Computed values

crystal	space group	method	elastic constant (C11) [GPa]	elastic constant (C12) [GPa]	elastic constant (C13) [GPa]	elastic constant (C22) [GPa]	elastic constant (C23) [GPa]	elastic constant (C33) [GPa]
Cu4O(PO4)2	P-1, triclinic	r²SCAN	229	45.0	95.1	92.9	42.1	190